formula & space group & theory & result \\
\hline
CoMoSeO$_6$ & P2$_1$2$_1$2, No. 18 & r2SCAN+U+rVV10 & exfoliation energy 31.7 meV/Å²; exfoliation energy 44 meV/atom; layer ionisation energy 8.14 eV; layer electron affinity 5.02 eV \\
Ce2ScI6 & C2/m & r2SCAN+rVV10 & exfoliation energy 12.2 meV/Å²; exfoliation energy 63 meV/atom; layer ionisation energy 3.89 eV \\
BrClNi$_2$Te$_2$ & Pmm2 & r2SCAN+rVV10 & exfoliation energy 20.5 meV/Å²; exfoliation energy 64 meV/atom; layer states at Fermi level 0.34 per eV per atom; layer step in vacuum level 0.51 eV; layer net moment 0.23 μB per formula unit \\
GeI$_6$Np & C2/m & r2SCAN+rVV10 & exfoliation energy 13.6 meV/Å²; exfoliation energy 87 meV/atom; layer ionisation energy 6.30 eV \\
F$_4$MgSn & C2 & r2SCAN+rVV10 & exfoliation energy 31.0 meV/Å²; exfoliation energy 69 meV/atom; exfoliation energy without relaxing the layer 44.9 meV/Å²; layer ionisation energy 6.80 eV \\
GeSiTe3 & P-31m & r2SCAN+rVV10 & exfoliation energy 20.6 meV/Å²; exfoliation energy 85 meV/atom; exfoliation energy from a better stacking 21.1 meV/Å²; layer states at Fermi level 0.51 per eV per atom; layer work function 5.15 eV \\
BaMgBiI & R-3m & r2SCAN+rVV10 & exfoliation energy 10.4 meV/Å²; exfoliation energy 27 meV/atom; layer ionisation energy 5.35 eV \\
HfBi2 & Fmmm & r2SCAN+rVV10 & exfoliation energy 28.0 meV/Å²; exfoliation energy 99 meV/atom; layer states at Fermi level 0.46 per eV per atom; layer work function 4.23 eV; layer thickness between outermost nuclei 4.48 Å \\
BaSrZn2 & R3m & r2SCAN+rVV10 & exfoliation energy 30.7 meV/Å²; exfoliation energy 138 meV/atom; layer states at Fermi level 0.60 per eV per atom; layer step in vacuum level 0.08 eV; layer thickness between outermost nuclei 4.03 Å \\
NiTeZn & R3m & r2SCAN+rVV10 & exfoliation energy 24.9 meV/Å²; exfoliation energy 59 meV/atom; layer states at Fermi level 0.59 per eV per atom; layer step in vacuum level 0.40 eV; layer thickness between outermost nuclei 4.98 Å \\
AlS$_3$Y & Ama2 & r2SCAN+rVV10 & exfoliation energy 10.2 meV/Å²; exfoliation energy 25 meV/atom; exfoliation energy from a better stacking 14.4 meV/Å²; layer ionisation energy 7.31 eV; layer electron affinity 4.39 eV \\
GeMnSe$_3$ & R-3 & r2SCAN+rVV10 & exfoliation energy 20.9 meV/Å²; exfoliation energy 74 meV/atom; layer states at Fermi level 0.48 per eV per atom; layer work function 5.48 eV \\
RbTlHfSe$_3$ & P2$_1$/m, No. 11 & r2SCAN+rVV10 & exfoliation energy 24.9 meV/Å²; exfoliation energy 69 meV/atom; layer ionisation energy 4.86 eV \\
TaSbSe4 & C2/m & r2SCAN+rVV10 & exfoliation energy 18.7 meV/Å²; exfoliation energy 79 meV/atom; exfoliation energy from a better stacking 19.0 meV/Å²; layer states at Fermi level 0.20 per eV per atom; layer band overlap 0.27 eV \\
F$_3$RbTl$_2$ & Pmc2$_1$ & r2SCAN+rVV10 & exfoliation energy 21.7 meV/Å²; exfoliation energy 44 meV/atom; layer ionisation energy 5.75 eV \\
Ni3IrTe8 & C2/m & r2SCAN+rVV10 & exfoliation energy 35.8 meV/Å²; exfoliation energy 156 meV/atom; layer states at Fermi level 0.20 per eV per atom; layer work function 4.84 eV; layer thickness between outermost nuclei 2.81 Å \\
Au$_2$Cl$_8$Re & P-1 & r2SCAN+rVV10 & exfoliation energy 14.5 meV/Å²; exfoliation energy 74 meV/atom; layer states at Fermi level 0.41 per eV per atom; layer work function 6.36 eV; layer net moment 1.35 μB per formula unit \\
Al$_2$Mg$_2$S$_5$ & P-3m1 & r2SCAN+rVV10 & exfoliation energy 15.3 meV/Å²; exfoliation energy 20 meV/atom; layer ionisation energy 5.57 eV; layer electron affinity 3.06 eV \\
BaPdSr$_3$ & Pmn2$_1$ & r2SCAN+rVV10 & exfoliation energy 45.1 meV/Å²; exfoliation energy 280 meV/atom; layer work function 2.47 eV; layer thickness between outermost nuclei 5.16 Å; layer spacing in the crystal 7.53 Å \\
Nb2Se3 & C2/m & r2SCAN+rVV10 & exfoliation energy 21.3 meV/Å²; exfoliation energy 72 meV/atom; layer states at Fermi level 0.07 per eV per atom; layer band overlap 0.04 eV; layer work function 5.16 eV \\
MoSSe & R3m & r2SCAN+rVV10 & exfoliation energy 24.1 meV/Å²; exfoliation energy 73 meV/atom; layer step in vacuum level 0.74 eV; layer thickness between outermost nuclei 3.21 Å \\
CaCoP & P4/nmm & r2SCAN+rVV10 & exfoliation energy 56.6 meV/Å²; exfoliation energy 133 meV/atom; layer states at Fermi level 0.25 per eV per atom; layer band overlap 0.09 eV; layer work function 3.07 eV \\
IrPCl2 & P3m1 & r2SCAN+rVV10 & exfoliation energy 16.9 meV/Å²; exfoliation energy 44 meV/atom; layer step in vacuum level 0.41 eV \\
S$_4$VY & P-1 & r2SCAN+rVV10 & exfoliation energy 15.3 meV/Å²; exfoliation energy 55 meV/atom; layer ionisation energy 6.94 eV; layer electron affinity 5.32 eV \\